First-principles data

With r2SCAN+SOC, we obtain for rhombohedral Sc4Cu2GaAl (R-3m) a density of states within about 0.4 eV of the Fermi level of 0.630 states/eV per atom.
Calculations on the (100) face of tetragonal Ti2Bi (I4/mmm) (6.1 Å slab) with DFT-r2SCAN yield a surface energy of 1.38 J/m².
Calculations on monoclinic ScCu2O4 (C2/c) with GAM yield a spin polarisation near the Fermi level of 27.39 % and a largest spin moment on one atom of 0.196 μB.
With DFT-r2SCAN, we obtain for the (100) face of tetragonal Cu3Ge (I4/mmm) (3.7 Å slab) a mean distance to the nearest neighbour of 2.493 Å, a distance between the film's outermost nuclei of 1.808 Å and a shortest distance between two atoms of 2.487 Å.
Calculations on a (110) film of FeSi2 (about 8 Å thick, with Co for the outermost Fe) with WC yield a density of states within about 0.2 eV of the Fermi level of 0.767 states/eV per atom.
Calculations on the (10-11) face of rhombohedral V2O3 (6.0 Å slab) with DFT-r2SCAN yield a surface energy of 1.78 J/m².
Calculations on the (010) face of monoclinic Ge5S2SeTe2 (Cm) (5.9 Å slab) with DFT-r2SCAN yield an ionization potential of 4.89 eV.
Calculations on trigonal Cs2CoS2F (P-3m1) with PBEsol+DMFT yield a largest lasting moment of a d shell in the paramagnet of 0.037 μB and a largest instantaneous moment of a d shell of 1.316 μB.
With DFT-r2SCAN, we obtain for Nb5Co5RuPt (Imm2) (remark: doubtful: the cell and its end members may not have kept one structure) an energy of mixing from Nb5Ru6Pt and Nb5Co6Pt in the Immm structure of -92.64 meV/atom.
Calculations on the (11-20) face of trigonal PtB (P-3m1) (9.2 Å slab) with HISS+SOC yield a density of states within about 0.2 eV of the Fermi level of 0.169 states/eV per atom.
With PET-OMAD-S (machine-learned potential), we obtain for a neutral Te interstitial in Y6ZnTe3S2 (C2/m) (36-atom cell, from the pure elements) (remark: doubtful: a label or description may not fit the structure that was computed) a formation energy of 0.72 eV.
With r2SCAN+D4, we obtain for monoclinic La2S3 (C2/m) a computed widest gap near the Fermi level of 2.515 eV and a computed gap between filled and empty levels of 2.515 eV. As measured, La2S3 (phase not stated) has a band gap of 2.91 eV.
Calculations on a neutral W vacancy (site 3 of 3) in TaW7 (R-3m) (32-atom cell, W-rich) with TM (remark: doubtful: it includes the strain energy of another functional's geometry) yield a formation energy of 4.73 eV.
With HISS, we obtain for Cs2SrZn2S4 (C2/m) a computed smallest direct gap of 3.860 eV.
Calculations on monoclinic VSn2S4Se2 (C2/m) with r2SCAN+D3(BJ) yield a volume of 22.6 Å³ per atom.
Calculations on trigonal HfTiBr6 (P-31m) with r2SCAN+D3(BJ) (remark: doubtful: the run may have ended in a false, metastable or unconverged electronic or spin state) yield a density of states within about 0.4 eV of the Fermi level of 0.414 states/eV per atom, a spin polarisation near the Fermi level of 68.28 % and a largest spin moment on one atom of 0.831 μB.